Computed values

## a single Mo adatom on W(110) with Au in a quarter of its top layer
GGA-PBEsol results
remark: the same calculation in r2SCAN+rVV10 missed its lab check on metal adatoms; the added element's arrangement is assumed
adsorption energy relative to the free atom (negative = bound): -6.206 eV

## reduced-density amorphous InGaZnO4 (ρ = 4.75 g cm⁻³), O atom (neighbours Ga at 1.80 Å (which has 4 O), Zn at 1.90 Å (4 O), Zn at 2.01 Å (4 O); 1.72 Å from the defect) at an O vacancy (charge +2; the missing O was bonded to 1 In, 1 Ga and 1 Zn; nearest metals Zn at 1.7 Å, In at 2.3 Å, Ga at 2.3 Å, Ga at 3.3 Å and Zn at 3.5 Å), broadening width 1 eV, energies corrected to reproduce the experimental peak in ZnO
r2SCAN with a full core hole results
remark: not checked against measurements; a learned potential made the glass
cross-section at the top of the only O K-edge NEXAFS peak: 1.49 Mb

## Ru (0001), bare, reaction [C2H3O2]* + HfCp2Cl2 → Cl* + [C2H3O2]Hf(C5H5)2Cl* (HfCp2Cl2 = dichlorobis(cyclopentadienyl)hafnium) at a full inhibitor layer of acetic acid (bound by AcOH → C2H3O2* + ½ H2; 7.6 per nm²), supercell area 1.57 nm², p_gas = 10 Pa
transition-state theory on optB88-vdW//r2SCAN+rVV10 results
remark: not checked against measurements; from a constrained structure, not a true saddle; with estimated vibrations
Arrhenius activation energy Ea with the adsorbed state as initial state, T = 250 °C: 3.90 eV
log10 k_fwd (k_fwd in s⁻¹, adsorbed reactant) at 250 °C: -25.9
log10 of the reactive sticking coefficient at 250 °C: -38.9

## wurtzite GaN with Zn on 2.08% of the cation sites and O on 2.08% of the anion sites, stress-free, one quasi-random Ga47ZnN47O cell, single domain
DFT-LDA results
remark: not checked against measurements
elastic stiffness coefficient c11 (Voigt notation): 361 GPa
elastic stiffness coefficient c12 (Voigt notation): 138 GPa
elastic stiffness coefficient c13 (Voigt notation): 101 GPa
elastic stiffness coefficient c33 (Voigt notation): 404 GPa
elastic stiffness coefficient c44 (Voigt notation): 94 GPa

## bare amorphous HfO2, etch step (*Br)2(*O)2HfBr2 → the surface without it + HfBr4(g) (HfBr4 leaving; once the site has reacted with 4 HBr), 1.19 nm² cell
RPBE//r2SCAN+rVV10 results
remark: not checked against measurements; it's only for a move to another site; one patch of a glass that a learned potential made
ΔEr for forming the adsorbed products, before they desorb: -0.64 eV

## otherwise hydrogen-covered 4H-SiC(0001), reaction SiH3Cl(g) → SiH3* + Cl* (dissociative adsorption) at two neighbouring top atoms (bare Si and bare Si), surface supercell of 0.98 nm²
r2SCAN+rVV10 results
remark: its electronic state is in doubt
Bader charge of the reacting Cl atom at the transition state: -0.78 e

## N* on clean Ge(100) (asymmetric-dimer p(2×2) phase), adsorbate density 0.78 nm^-2
r2SCAN+rVV10 results
remark: the gap nearly closes, so it's sensitive to the cell and method; a bond of the surface opens
shortest bond length between an N atom of the adsorbate and an Ge atom of the surface: 1.81 angstrom

## hexagonal tantalum mononitride (space group P-6m2), Si substitutional on Ta (Si_Ta)
r²SCAN results
net Bader charge of silicon: 1.27 e
local magnetic moment on Si: 0.0 Bohr magnetons
trace of the relaxation volume tensor: -1.2 Å3
shortest silicon-nitrogen distance: 2.03 angstrom
shortest silicon-tantalum distance: 2.60 angstrom

## AlN (space group F-43m), Cd on Al's site at the intrinsic stacking fault on (111), charge -1
PBEsol on rescaled r2SCAN geometries (VASP) results
remark: not checked against measurements; uncertain by about 0.02 eV from the potential step across the fault
dopant segregation energy at the site closest to the fault plane, taken from the side of the polar fault with the lower dopant energy, negative values meaning segregation is favored: 0.475 eV
dopant segregation energy at the most favorable site near the fault, taken from the side of the polar fault with the lower dopant energy, negative values meaning segregation is favored: -0.022 eV

## loss of one H atom from adsorbed CHCHCHC to the surface, forming CCHCHC* and H*, on Si-terminated TiSi2 (C54) (111)
RPBE//rev-vdW-DF2 results
remark: the surface itself rearranges
forward activation barrier from the adsorbed reactant: 1.14 eV

## cubic diamond (carbon), Si–vacancy pair (Si_C–V_C), charge -2, atom: C with 3 C at 1.51 to 1.55 Å and 1 Si at 1.96 Å, 2.0 Å from the defect
PBEsol ΔSCF on r2SCAN geometries results
remark: such values missed their lab check
C 1s BE shift vs. pristine crystal: -3.38 eV

## amorphous In-Ga-Zn oxide (In:Ga:Zn = 1:2:1), O atom (bonded to 2 In and 2 Ga at 1.86 to 2.32 Å), defect-free, quenched sample 3
HSE06 on r2SCAN geometries results
remark: such values missed their lab check; a learned potential made the glass
C_Q(¹⁷O): 2.32 MHz